DFT results

Mo_Al defect 2.1 Å beneath the Al/Co-terminated (110) surface of CoAl by rev-vdW-DF2 => Δz of Mo from the topmost clean-surface atoms (positive outward) -2.01 Å, Mo displacement from the ideal lattice site 0.11 Å, shortest Mo–Co distance 2.34 Å, Mo Bader charge 0.44 e, Δr$_{max}$ (host atoms) 0.08 Å
clean (0001) facet of Ru, reaction RuO4 → RuO3* + O* at a full inhibitor layer of ethanol (bound by EtOH → C2H5O* + ½ H2; 5.7 per nm²), less one molecule per cell,, supercell area 1.57 nm², p$_{gas}$ = 10 Pa by transition-state theory on rev-vdW-DF2//r2SCAN+rVV10 (remark: not checked against measurements; an unconfirmed saddle; other bonds change too; the adsorbed precursor is ionized, so this holds only at about one per cell; the inhibitors move aside, over an unknown barrier; with estimated vibrations) => log10 of the site-normalized net reaction rate in s⁻¹ at 150 °C, with competing channels neglected 4.3, log10 of the site-normalized net reaction rate in s⁻¹ at 250 °C, with competing channels neglected 4.3, log10 of the site-normalized net reaction rate in s⁻¹ at 350 °C, with competing channels neglected 4.2